GGA-PBEsol gives SrTiF5 (space group C2/c) (at 6 GPa) a softest optical mode frequency at q = 0 (negative if unstable) of 60.55 cm-1.
GGA-PBEsol gives TiZrBa2S6 (space group Fm-3m) a softest optical mode frequency at q = 0 (negative if unstable) of -85.77 cm-1.
PET-OMat-S (machine-learned potential) gives Al5Pt (space group P-3m1) a softest optical mode frequency at q = 0 (negative if unstable) of 57.48 cm-1.
SevenNet-0 (machine-learned potential) predicts that CsOsF6 (space group R-3) has a softest optical mode frequency at q = 0 (negative if unstable) of 52.59 cm-1.
PET-MAD-S 1.6 (machine-learned potential) predicts that NbTi2MoB4 (space group Amm2) has a softest optical mode frequency at q = 0 (negative if unstable) of 190.9 cm-1.
LDA predicts that Ca2Ru (space group Fm-3m) has a softest optical mode frequency at q = 0 (negative if unstable) of 139.7 cm-1.
GGA-PBEsol gives ZnPtV6 (space group Pm-3) a softest optical mode frequency at q = 0 (negative if unstable) of 131.6 cm-1.
PET-OMat-S+D3(BJ) (machine-learned potential) predicts that Li2KP (space group Fm-3m) has a softest optical mode frequency at q = 0 (negative if unstable) of 187.5 cm-1.
PET-MAD-S 1.6 (machine-learned potential) gives MgLa2 (space group Cmcm) (remark: doubtful: it relaxed to a cell whose proportions differ from the given one's by over 8%) a softest optical mode frequency at q = 0 (negative if unstable) of 31.63 cm-1.
PET-OMat-S (machine-learned potential) predicts that Cu2C (space group Fm-3m) has a softest optical mode frequency at q = 0 (negative if unstable) of 207.6 cm-1.
GGA-PBEsol gives Al7As5Sb2 (space group I-4m2) a softest optical mode frequency at q = 0 (negative if unstable) of 47.06 cm-1.
PET-OMAD-S+D3(BJ) (machine-learned potential) predicts that In2Sb2S3Se3 (space group R3m) (on the lattice of Bi2Sb2S3Se3) has a softest optical mode frequency at q = 0 (negative if unstable) of 20.10 cm-1.
r²SCAN gives GaInNAs (space group Pmn21) (-1% biaxial strain in the (001) plane) a softest optical mode frequency at q = 0 (negative if unstable) of 74.34 cm-1.
HSE predicts that MgNi2IrB (space group P4/mmm) has a softest optical mode frequency at q = 0 (negative if unstable) of 112.5 cm-1.
GGA-PBEsol gives Ru2V (space group Immm) a softest optical mode frequency at q = 0 (negative if unstable) of 89.78 cm-1.
rVV10 predicts that SnIrSe4 (space group C2/m) ((100)-plane biaxial strain: -0.8%) has a softest optical mode frequency at q = 0 (negative if unstable) of 57.35 cm-1.